compound; space group; system; functional; Bader charge on Re for defect charge state q = +2 [e]; Bader charge on Re for defect charge state q = +1 [e]; Bader charge on Re for defect charge state q = 0 [e]; Bader charge on Re for defect charge state q = -1 [e]
zinc-blende aluminium arsenide; F-43m, cubic; rhenium replacing aluminum (Re_Al); r2SCAN; 0.60; 0.53; 0.43; 0.32
AlInP2; P-4m2, tetragonal; rhenium replacing aluminum (Re_Al); r2SCAN; 0.73; 0.66; 0.57; 0.47